Computed values

crystal	space group	case	method	cleavage energy [J m⁻²]
Sb4STe5	Cm	sheet, 3 layers	r2SCAN+D3(BJ)	0.32